An ordered monolayer of the thiol C12H26S (R-SH → RS* + H*, R = dodecyl, H* on a surface anion) on bare rutile SnO2(110) (3.11 molecules/nm², 2 per cell) was studied in rev-vdW-DF2 (remark: this kind of calculation missed its lab check; sensitive to the slab's thickness; such changes were mostly too negative), where its work function change upon coating (vacuum level shift, no band bending) equals -1.43 eV.
interstitial O at the Σ3 (112)[1-10] symmetric tilt grain boundary in fluorite CoSi2 (Γ = 1/1.04 atoms/nm²) was studied in GGA-PBEsol (remark: not checked against measurements), where its most negative segregation energy from an interstitial site in bulk CoSi<sub>2</sub> (negative if segregation is favoured) equals -1.46 eV.
Within HSE06, a defect pair of a substitutional P impurity at the Si site and a N-site vacancy in β-trisilicon tetranitride (charge +1, spin 1/2, on the N site with 3 Si at a mean 1.74 Å, about C1 symmetry, nucleus: Si with 4 N at 1.73 Å, 5.89 Å from the atom with the most spin) (remark: this charge is never the stable one; the isotropic part lacks core polarization) is found to have a weakest principal silicon-29 hyperfine coupling of -14.6 MHz, an intermediate-magnitude principal value of the ²⁹Si hyperfine tensor of -14.6 MHz and a largest-magnitude principal component of A(²⁹Si) of -19.3 MHz.
[Cu(NH<sub>3</sub>)<sub>2</sub>(H<sub>2</sub>O)<sub>4</sub>]²⁺(aq) (oct., spin mult. 2) was studied in B3LYP-D4/C-PCM with 12 explicit outer waters, where its average Cu–N(NH₃) bond distance equals 2.003 Å, its average copper–water bond length equals 2.264 Å, its H-bond count with outer waters (solute as donor) equals 9 and its number of H-bonds accepted from outer-shell waters equals 3.
tricarbonyl(2,3-dimethylbutadiene)ruthenium adsorbed on bare Ru(0001) (molecular adsorption, coverage 0.99 nm⁻²) was studied in r2SCAN+rVV10 (remark: at best metastable, as a reacted form is lower in r2SCAN+rVV10), where its q<sub>ads</sub> (Bader, net) equals -1.48 e and its work function change upon adsorption equals -1.03 eV.
polar orthorhombic (Pca21) HfO2 with La on 6.25% of the cation sites and Mo on 3.12% of the cation sites (stress-free, one quasi-random Hf29La2MoO64 cell, uniform polarization reversal with the polar and spacer layers swapping roles) was studied in HSE06 on r2SCAN+rVV10 geometries (remark: not checked against measurements; may be too low, as this method's own top may lie elsewhere; another path to the same state is lower), where its polarization reversal barrier equals 34.0 meV per formula unit.
Within rev-vdW-DF2, cyclo[CH<sub>2</sub>CH<sub>2</sub>CH<sub>2</sub>CHCH]* → cyclo[CH<sub>2</sub>CH<sub>2</sub>CHCHCH]* + H* on Cu(111) is found to have a C-H bond length in the transition state (breaking bond) of 1.69 Å, a rigid-slab imaginary frequency at the first-order saddle point, given as a positive number of 938 cm⁻¹, a net Bader charge on the adsorbate in the activated complex of -0.21 e and a change in forward activation energy on including zero-point energy of -0.20 eV.
the gas-phase dissociative ionization e⁻ + B(allyl)Me2 → BMe2 + allyl⁺ + 2 e⁻ was studied in r2SCAN-D4//ωB97X-D3(BJ) (remark: not checked against measurements), where its thermochemical reaction threshold ΔE(0 K) equals 11.62 eV.
Within PBEsol on rescaled r2SCAN geometries, one F atom captured by the O monovacancy in tetragonal iridium(IV) oxide in No. 136 (3 Ir and 1 O around the F atom, energy to form the vacancy counted, F<sub>2</sub> gas as the F source, removed O placed in a pure O reservoir) (remark: not checked against measurements) is found to have a solution energy E<sub>sol</sub> excluding zero-point energy of 0.55 eV and an E<sub>sol</sub> incl. r2SCAN ZPE of 0.59 eV.
the product complex of the gas-phase reaction Hf(CH3O)3Cp + Si(OH)(CH3)(OSiH3)2 → Hf(OSi(CH3)(OSiH3)2)(CH3O)2Cp + CH3OH (singlet; second reactant: a molecular model of a silanol beside a methyl; surface modeled: a low-k organosilicate) was studied in PBE0-D3(BJ)//ωB97X-D3(BJ) (remark: not checked against measurements), where its H<sub>rel</sub> (298 K, separated reactants as zero) equals -75.7 kJ mol⁻¹.
Within r²SCAN, interstitial Na in cubic calcium difluoride in No. 225 (lowest-energy structure on the migration pathway) (remark: not checked against measurements) is found to have an isotropic elastic dipole in charge state +1 with the Fermi level at the VBM (positive for lattice expansion) of 4.9 eV.
the gas-phase dissociation GaMe(NH2)2⁺ → GaMe(NH2)⁺ + NH2 was studied in ωB97M-V//ωB97X-D3(BJ) (remark: not checked against measurements), where its dissociation energy at 0 K equals 1.45 eV.
Within harmonic transition-state theory on r2SCAN+rVV10//rev-vdW-DF2, the conversion of molecularly adsorbed N<sub>2</sub> to 2 surface-bound N atoms on Si-terminated MoSi<sub>2</sub>(112) (tetragonal phase, preadsorbed N areal density 9.7 nm⁻²) (slab area 1.24 × 10⁻¹⁴ cm² per cell) (remark: the same calculation in rev-vdW-DF2 missed its lab check on clean surfaces' barriers; the surface itself rearranges; the layer has a lower arrangement that the search missed; may include a further rebuilding of the surface) is found to have a decadic logarithm of the forward rate coefficient in s⁻¹ at 200 °C of 2.7, a decadic logarithm of the forward rate coefficient in s⁻¹ at 300 °C of 3.8 and a decadic logarithm of the forward rate coefficient in s⁻¹ at 400 °C of 4.5.
*IrF<sub>4</sub> → *IrF<sub>3</sub> + *F over Ir(111) was studied in r2SCAN+rVV10//rev-vdW-DF2 (remark: this method puts whole depositions too far uphill), where its reaction energy with each species adsorbed separately equals -0.58 eV.
Within GGA-PBEsol, the 180° wall between polar domains on the (31-40) plane of wurtzite GaN (IDB* wall with one kink per 3.5 unit cells, moving by kink propagation, +4% biaxial strain in the basal plane) (remark: not checked against measurements) is found to have a domain wall energy of 275.2 mJ/m², a ΔE‡ for a one-step displacement of the whole domain wall, per wall area of 110.2 mJ/m² and a ΔP across the domain wall of 240.2 μC cm⁻².
Within LAK on r2SCAN geometries, an H atom (neighbours Zn at 1.61 Å (which has 3 O), In at 2.17 Å (5 O); nearest O at 2.42 and 2.53 Å) at interstitial H (charge -1; as H on metal; nearest metals Zn at 1.6 Å, In at 2.2 Å, Ga at 2.2 Å, Ga at 3.3 Å and Zn at 3.6 Å) in amorphous 1:2:1 indium-gallium-zinc oxide (remark: such values missed their lab check, which had only other elements; a learned potential made the glass; usually not the lowest form at this charge; includes a lasting rearrangement of the glass) is found to have a C_Q(²H) of 0.065 MHz and an electric-field-gradient (EFG) asymmetry η of 0.33.